First-principles data

## Ba$_2$NbN$_3$ in C2/c, No. 15
DFT-HSE06 results
high-frequency dielectric constant: 5.56
real part of the refractive index: 2.36
Δn: 0.066
sub-gap reflectivity R: 0.164
electronic polarizability α$_e$: 17.4 Å³ per formula unit